Calculated properties

With PBEsol on HSE06 geometries, we obtain for Ir at the Al position (IrAl) in wurtzite AlN (charge 0, spin 1, about C3v symmetry, nucleus: N with 4 Al at 1.87 to 1.90 Å, 4.79 Å from the atom with the most spin, mean of 6 alike) an a_iso(¹⁴N) of 1.46 MHz, a ¹⁴N dipolar HFCC A_dip (A∥ = A_iso + 2A_dip) of 0.36 MHz, an e²Qq/h (¹⁴N) of -0.24 MHz and a local spin population from Voronoi analysis of 0.012 electrons.
Calculations on Sc on Ga's site next to interstitial N in wurtzite GaN (space group P63mc) (charge +1, spin 1, about Cs symmetry, nucleus: N with 1 N at 1.26 Å, 2 Ga at 1.98 Å and 1 Sc at 2.59 Å, part of the defect, 1.26 Å from the atom with the most spin) with PBEsol on HSE06 geometries yield an a_iso(¹⁴N) of 6.74 MHz, a ¹⁴N dipolar HFCC A_dip (A∥ = A_iso + 2A_dip) of 8.40 MHz, an e²Qq/h (¹⁴N) of 0.55 MHz and a local spin population from Voronoi analysis of 0.668 electrons.